DFT results

Calculations on the reaction Ti(N(CH3)2)Cl* → TiCl* + N(CH3)2* on Si-terminated C54-TiSi2(111) with rev-vdW-DF2 (remark: this method puts whole depositions too far uphill) yield an energy change of the surface reaction, each species adsorbed on its own of -0.02 eV.

Calculations on the reaction CH₂C(C)CH₂* + O* → CH₂C(C)CH* + OH* on the Ru(101̄1) surface with optB88-vdW//rev-vdW-DF2 (remark: not checked against measurements) yield an energy change of the surface reaction, each species adsorbed on its own of 0.53 eV.

Calculations on BF₂* → BF* + F* on Mo(321) already carrying 23.4 × 10¹⁴ B adatoms/cm² (1.11 nm² surface supercell) with r2SCAN+rVV10//rev-vdW-DF2 (remark: not checked against measurements; the surface itself rearranges; the layer rearranges into a lower form than its reference; the layer has a lower arrangement that the search missed) yield an energy change of the surface reaction, each species adsorbed on its own of 0.21 eV.

Calculations on the reaction O-H* + Si(OEt)4 → O-Si(OEt)3* + EtOH (first ligand exchange) on a-InGaZnO₄ surface, OH coverage 6.9 nm⁻² (surface cell area 1.16 nm²) with HSE06-D3(BJ)//r2SCAN+rVV10 (remark: not checked against measurements; one patch of a glass that a learned potential made) yield a ΔE_rxn from the separated reactants to the separated products of -1.23 eV, a reaction energy ΔE, separated reactants → separated products, at the most favorable site found of -1.28 eV, a reaction energy to the adsorbed product state, referenced to the separated reactants, before desorption of -1.93 eV and an E_des (product) of 0.70 eV.

With HSE06-D3(BJ)//r2SCAN+rVV10 with a ωB97M-V cluster correction, we obtain for the reaction Br* + H* → HBr(g) (recombinative desorption) at the two atoms of one dimer (Ge-Br and Ge-H) on otherwise Cl-terminated Si(001)-(2×1) (2.36 nm² surface cell) (remark: not checked against measurements) an E(separated products) − E(initial state) of 2.34 eV, a reaction energy (to the adsorbed products, before desorption) of 1.63 eV and an energy cost of releasing the product molecule from the surface into the gas phase of 0.71 eV.

Calculations on the reaction B-O + H2O → B-OH + H-O of one molecule with one B-O bond in borosilicate glass with an atomic ratio B:Si = 4:15 (modeled as Si₃₀B₈O₇₂) (attack on B bonded to 3 O, cleaving one 1.37 Å bond to O that bridges 2 B at 130°, site chosen for low product energy) with PBE0-D3(BJ) on r2SCAN+rVV10 geometries (remark: the same calculation in r2SCAN+rVV10 missed its lab check on reaction energies; the glass is a bond-switching model) yield an energy of the product minus that of the free molecule plus the empty glass of -0.81 eV.

With RPBE//rev-vdW-DF2, we obtain for the reaction WCl₅* + Si* → WCl₄* + SiCl* on the W(110) surface (remark: this method puts whole depositions too far uphill) an energy change of the surface reaction, each species adsorbed on its own of -0.41 eV.

With r2SCAN+rVV10//rev-vdW-DF2, we obtain for the reaction CoCp(CO)2* → Co(cyclo[CCHCHCHCH])(CO)2* + H* on Co(0001) (remark: this method puts whole depositions too far uphill; its magnetic state may differ from rev-vdW-DF2's) an energy change of the surface reaction, each species adsorbed on its own of -0.01 eV.

With RPBE//rev-vdW-DF2, we obtain for *SiCl₂CH₃ → *CH₃ + *SiCl₂ on the Si-terminated (111) facet of NiSi₂ (remark: not checked against measurements) an energy change of the surface reaction, each species adsorbed on its own of 0.17 eV.

With r2SCAN+rVV10//rev-vdW-DF2, we obtain for the reaction Ru(acac)2(CO)* → Ru(acac)(CO)* + acac* on Al-terminated RuAl(100) (acac: acetylacetonate) (remark: this method puts whole depositions too far uphill) an energy change of the surface reaction, each species adsorbed on its own of 0.04 eV.

With optB88-vdW//rev-vdW-DF2, we obtain for CH₃CCHCCH₂(ads) → CH₃CCHCCH(ads) + H(ads) on NiSi(111) with mixed Ni/Si termination (remark: not checked against measurements) an energy change of the surface reaction, each species adsorbed on its own of -0.22 eV.

With rev-vdW-DF2, we obtain for CH₂CH* ⟶ C₂H₂* + H* at the Si-terminated (011) facet of IrSi (lattice constants b < a < c) (remark: not checked against measurements) an energy change of the surface reaction, each species adsorbed on its own of 0.19 eV.

With RPBE//rev-vdW-DF2, we obtain for the reaction CH2C(O)CHNCH2O* → CH2NCHC(CH2)O* + O* on Cu(111) (remark: not checked against measurements) an energy change of the surface reaction, each species adsorbed on its own of 0.92 eV.

Calculations on the reaction O-H* + Ru(EtCp)(NC4H4) → O-Ru(NC4H4)* + EtCpH (Ru(EtCp)(NC4H4) = (ethylcyclopentadienyl)(pyrrolyl)ruthenium) on amorphous HfO2 with 6.7 OH per nm² (1.19 nm² cell) with r2SCAN+rVV10 (remark: not checked against measurements; one patch of a glass that a learned potential made) yield a reaction energy with the products still adsorbed, referenced to the separated reactants of -0.41 eV, a ΔE_rxn (separated reactants → separated products) of 0.84 eV and a byproduct desorption energy, E_des of 1.24 eV.

Calculations on the reaction CCCHCHCC* → CCHCHCC* + C* on Al/Ni-terminated NiAl(110) with rev-vdW-DF2 (remark: not checked against measurements) yield an energy change of the surface reaction, each species adsorbed on its own of 0.53 eV.

With RPBE//rev-vdW-DF2, we obtain for the reaction acac* → CH3C(CH)O* + CH3CO* on Si-terminated CoSi2(111) (acac: acetylacetonate) (remark: not checked against measurements) an energy change of the surface reaction, each species adsorbed on its own of -0.43 eV.